DFT results

r2SCAN+rVV10 predicts that LaYTe2 (space group R-3m) has a density of states at the Fermi level of 0.60 per eV per atom.

r²SCAN gives CuSi64 (space group R-3m) a density of states at the Fermi level of 0.10 per eV per atom.

r²SCAN predicts that ReGa5 (space group Cmce) has a density of states at the Fermi level of 0.22 per eV per atom.

r²SCAN predicts that MgPd2PtB (space group P4/mmm) has a density of states at the Fermi level of 0.50 per eV per atom.

r²SCAN gives LaMnNiP2 (space group I-4m2) a density of states at the Fermi level of 0.33 per eV per atom.

r²SCAN gives MoNiRu2 (space group P4/mmm) a density of states at the Fermi level of 0.56 per eV per atom.

r²SCAN predicts that Zr3Sn2 (space group P4/mbm) has a density of states at the Fermi level of 0.79 per eV per atom.

r²SCAN gives Lu3CdN (space group Pm-3m) a density of states at the Fermi level of 0.14 per eV per atom.

r²SCAN gives Fe5Ga (space group Cmmm) a density of states at the Fermi level of 0.52 per eV per atom.

r²SCAN gives CaPd6Bi4 (space group P-6m2) a density of states at the Fermi level of 0.43 per eV per atom.

r2SCAN+rVV10 predicts that YbSbI6 (space group C2) has a density of states at the Fermi level of 0.88 per eV per atom.

r2SCAN+rVV10 gives CaSn2Sb2 (space group Cmcm) a density of states at the Fermi level of 0.32 per eV per atom.

r²SCAN predicts that Ag5Al (space group Cm) has a density of states at the Fermi level of 0.26 per eV per atom.

r²SCAN predicts that Lu2RuB6 (space group Pbam) has a density of states at the Fermi level of 0.091 per eV per atom.

r²SCAN predicts that La2Mg3Ga2 (space group C2/m) has a density of states at the Fermi level of 0.54 per eV per atom.

r²SCAN predicts that Cu3AsSeS3 (space group Cm) has a density of states at the Fermi level of 0.087 per eV per atom.